DFT results

| crystal | system | method | remark | result |
|---|---|---|---|---|
| diamond (C) | point defect F_C, charge 0, spin 3/2, about C3v symmetry, nucleus: C with 4 C at 1.47 to 1.55 Å, 1.47 Å from the atom with the most spin, mean of 3 alike | hybrid DFT (HSE06) | a state with opposed spins is lower; not HSE06's ground state | isotropic HFCC for ¹³C -10.8 MHz; axial component b of the carbon-13 hyperfine tensor (A∥ = a + 2b) 0.51 MHz; ∫(ρ↑ − ρ↓) dV over the atom's Voronoi cell -0.002 electrons; atomic s spin population ρs (PAW sphere) -0.005 electrons; PAW-sphere p spin population of the atom -0.020 electrons |
| gaseous MgEtCl | name: chloro(ethyl)magnesium | ωB97X-D3(BJ) | - | ZPE correction 1.782 eV |
| Si(100)-(2×1) with every dimer capped by one OH and one H, the OH groups aligned on one side of the row | surface Si atom (bonded to H and 2 Si, and to C of the adsorbate; 1.4 Å below the adsorbate-free surface's top heavy atom) beside reacted hexafluoroacetylacetone (enol) (inserted into a surface Si-Si bond), adsorbed at an areal density of 0.85/nm² | r²SCAN on r²SCAN+rVV10 geometries | other products may be lower | Bader charge on Si in the ground state 1.17 e; Bader charge of Si with the core hole (hole charge included) -0.04 e |
| isolated slab with 6 metal-atom layers built from bulk P42/nmc ZrO2 in the (101) orientation | indexed on a 3.6 × 3.6 × 5.2 Å cell, bare, doped with 1 Si for Zr per 45 Å² cell, dopants in the outermost cation layer | one-shot HSE06 on r²SCAN+rVV10 orbitals and geometries | the same calculation in r2SCAN+rVV10 missed its lab check | segregation energy relative to the film center (negative = favorable) -0.214 eV per Si |
| OH-terminated amorphous HfO2 (6.7 OH nm⁻²) | reaction O-H* + HfCp2Cl2 → O-Hf(C5H5)2Cl* + HCl (HfCp2Cl2 = dichlorobis(cyclopentadienyl)hafnium) at a full inhibitor layer of butanethiol (bound by BuSH + OH* → C4H9S* + H2O; 3.3 per nm²), 1.19 nm² periodic slab, gas held at 10 Pa | transition-state theory on r²SCAN+rVV10 | not checked against measurements; from a constrained structure, not a true saddle; one patch of a glass that a learned potential made; the products lie above the transition state; the top may be a constrained point on the way into the layer; with estimated vibrations | log10(A / s⁻¹) for the reaction from the adsorbed state at 250 °C 11.4; log10 k_fwd (k_fwd in s⁻¹, adsorbed reactant) at 250 °C -4.4 |
| hexagonal BN | point defect Br_N, best-case growth conditions for incorporation, μ_Br = -1.08 eV and μ_N = -2.81 eV with the elemental standard states as zero | r²SCAN+rVV10 with HSE06 band edges | not converged with the cell's size; not checked against measurements | ΔEf(q = +1) with the Fermi energy at the VBM 4.76 eV; ΔEf(q = 0) with the Fermi energy at the VBM 6.92 eV; ΔEf(q = -1) with the Fermi energy at the VBM 11.92 eV; ΔEf(q = -2) with the Fermi energy at the VBM 16.57 eV; ΔHf (EF = E_VBM + Eg/2) 6.92 eV |
| added Rh atom in a-Ta2N | relaxation started from the biggest holes in the network, averaged over sites | DFT (r2SCAN) | a learned potential made the glass | QB(Rh), relaxed site -1.25 e; volume enclosed by the zero-flux surfaces around Rh at its equilibrium site 19.2 Å^3; magnetic moment of Rh at its equilibrium site 0.0 Bohr magnetons; d_min(Rh–X) at rest, X = any neighbouring atom 2.32 Å |
| single Na atom on free-standing graphene with a V_C monovacancy, 6% biaxial tensile strain | - | r²SCAN+rVV10 | this method missed its lab check | adsorption energy at the most stable site, relative to the isolated atom (positive = bound) 2.59 eV; E_f at the lowest-energy site (μ_Na = bulk Na) -1.46 eV; energy of the most strongly bound site measured from the adatom state on the pristine sheet -1.10 eV |